With harmonic transition-state theory on optB88-vdW//rev-vdW-DF2, we obtain for the elementary step *CH + *O → *C + *OH over Ir(100) (remark: the same calculation in rev-vdW-DF2 missed its lab check on barriers) a lg(kf/s⁻¹) at 200 °C, site-normalised, unit coverages of -1.7, a lg(kf/s⁻¹) at 300 °C, site-normalised, unit coverages of 0.9, a lg(kf/s⁻¹) at 400 °C, site-normalised, unit coverages of 2.6 and a log10 of the site-normalized backward rate constant in s⁻¹ at unit coverages, 300 °C of 1.8.
With harmonic transition-state theory on RPBE//rev-vdW-DF2, we obtain for the reaction MoO2(acac)2* → MoO2(acac)* + acac* on Mo(110) precovered with 24.0 B per nm² (1.75 nm² cell, acac: acetylacetonate) (remark: a ligand has nearly left the adsorbed molecule; the search may have missed a lower arrangement of the layer; the saddle is mainly another motion than the bond's breaking; may be too fast, as any rise to the separated fragments isn't counted) a log10(k1/s⁻¹), forward step, T = 200 °C of -1.8, a log10(k1/s⁻¹), forward step, T = 300 °C of 0.9 and a log10(k1/s⁻¹), forward step, T = 400 °C of 2.8.
With harmonic transition-state theory on optB88-vdW//rev-vdW-DF2, we obtain for the reaction RhCl(PF3)2* → RhCl(PF3)* + PF3* on Rh(211) precovered with 5.6 Al per nm² (1.78 nm² cell) (remark: the same calculation in rev-vdW-DF2 missed its lab check on clean surfaces' barriers; an adsorbed state may be short-lived; it may split as it lands; may be too fast, as any rise to the separated fragments isn't counted) a log10(k1/s⁻¹), forward step, T = 200 °C of 8.9, a log10(k1/s⁻¹), forward step, T = 300 °C of 9.6 and a log10(k1/s⁻¹), forward step, T = 400 °C of 10.0.
With harmonic transition-state theory on rev-vdW-DF2, we obtain for the reaction Ru(CH2CHCH2)2(cod)* → Ru(cyclo[CCH2CH2CHCHCH2CH2CH])(CH2CHCH2)2* + H* on Ru(0001) precovered with 7.5 NH per nm² (1.59 nm² cell, cod: 1,5-cyclooctadiene) (remark: this method missed its lab check on clean surfaces' barriers; the layer has a lower arrangement that the search missed; may be too fast, as any rise to the separated fragments isn't counted) a log10(k1/s⁻¹), forward step, T = 200 °C of 1.4, a log10(k1/s⁻¹), forward step, T = 300 °C of 3.4, a log10(k1/s⁻¹), forward step, T = 400 °C of 4.8 and a log10 of the reactive uptake coefficient at 300 °C, excluding site blocking by the layer of -7.0.
With harmonic transition-state theory on r²SCAN+rVV10//rev-vdW-DF2, we obtain for the surface step CH3N(CH)CH3* → N(CH3)2* + CH* on aluminum/copper-terminated θ-CuAl2(101) (remark: the same calculation in rev-vdW-DF2 missed its lab check on barriers) a log10(k1/s⁻¹), forward step, T = 200 °C of 5.0, a log10(k1/s⁻¹), forward step, T = 300 °C of 6.6, a log10(k1/s⁻¹), forward step, T = 400 °C of 7.7 and a log10 of the site-normalized backward rate constant in s⁻¹ at unit coverages, 300 °C of 0.0.
With harmonic transition-state theory on r²SCAN+rVV10//rev-vdW-DF2, we obtain for SiH3Cl* → SiH2Cl* + H* on Cl-precovered, Si-terminated tetragonal MoSi2(112) (8.1 Cl/nm²) (A = 1.24 nm²) (remark: the same calculation in rev-vdW-DF2 missed its lab check on clean surfaces' barriers; the surface itself rearranges; the layer has a lower arrangement that the search missed; the layer rearranges into a higher form than its reference, and a lower one may exist; may include a further rebuilding of the surface) a log10(k1/s⁻¹), forward step, T = 200 °C of -6.2, a log10(k1/s⁻¹), forward step, T = 300 °C of -3.0 and a log10(k1/s⁻¹), forward step, T = 400 °C of -0.7.
Calculations on Al(CH3)2(a) → Al(CH3)(a) + CH3(a) at the Al-terminated NiAl(100) surface with harmonic transition-state theory on optB88-vdW//rev-vdW-DF2 (remark: the same calculation in rev-vdW-DF2 missed its lab check on barriers) yield a log10(k1/s⁻¹), forward step, T = 200 °C of 12.4, a log10(k1/s⁻¹), forward step, T = 300 °C of 12.4, a log10(k1/s⁻¹), forward step, T = 400 °C of 12.4 and a log10 of the site-normalized backward rate constant in s⁻¹ at unit coverages, 300 °C of 3.8.
Calculations on the reaction HfHF* → HfH* + F* on Hf/N-terminated HfN(100) with harmonic transition-state theory on rev-vdW-DF2 (remark: this method missed its lab check on barriers) yield a log10(k1/s⁻¹), forward step, T = 200 °C of -3.7, a log10(k1/s⁻¹), forward step, T = 300 °C of -0.8, a log10(k1/s⁻¹), forward step, T = 400 °C of 1.2 and a log10 of the site-normalized backward rate constant in s⁻¹ at unit coverages, 300 °C of 6.5.
With harmonic transition-state theory on RPBE//rev-vdW-DF2, we obtain for the reaction Al(C2H5)2(Cp)* → Al(C2H5)2* + (Cp)* on Al-terminated RuAl(100) (remark: an adsorbate's ring lies on the surface, and has nearly left its metal) a log10(k1/s⁻¹), forward step, T = 200 °C of 9.2, a log10(k1/s⁻¹), forward step, T = 300 °C of 9.9 and a log10(k1/s⁻¹), forward step, T = 400 °C of 10.5.
Calculations on the reaction SiH2I2* → SiH2I* + I* on Si-terminated Mo3Si(110) precovered with 3.7 PF3 per nm² (1.35 nm² cell) with harmonic transition-state theory on rev-vdW-DF2 (remark: this method missed its lab check on clean surfaces' barriers; the layer rearranges into a higher form than its reference, and a lower one may exist; only an estimate, as no saddle converged) yield a log10(k1/s⁻¹), forward step, T = 200 °C of 11.7, a log10(k1/s⁻¹), forward step, T = 300 °C of 11.8, a log10(k1/s⁻¹), forward step, T = 400 °C of 11.9, a log10 of the site-normalized backward rate constant in s⁻¹ at unit coverages, 300 °C of 6.1 and a log10 of the reactive uptake coefficient at 300 °C, excluding site blocking by the layer of 0.0.
With harmonic transition-state theory on rev-vdW-DF2, we obtain for the reaction Ni(CH3C(O)CHC(CH2)O)(acac)* → Ni(acac)* + CH3C(O)CHC(CH2)O* on Al-terminated Ni2Al3(10-11) (acac: acetylacetonate) (remark: this method missed its lab check on barriers; the barrier may be far too high, as the path may not begin at the reactant's lowest pose) a log10(k1/s⁻¹), forward step, T = 200 °C of 3.5, a log10(k1/s⁻¹), forward step, T = 300 °C of 5.2, a log10(k1/s⁻¹), forward step, T = 400 °C of 6.4 and a log10 of the site-normalized backward rate constant in s⁻¹ at unit coverages, 300 °C of -11.1.